First-principles data

[SOGGA] tetragonal Ga3AlN4 (I-42m, #121), Al_Ga× (site 1 of 2), 32-atom cell, μi = μi(pure element): formation energy = -1.6 eV
[PET-OMAD-S (machine-learned potential)] Rh4Pt5 (I4/mmm): bulk modulus = 271 GPa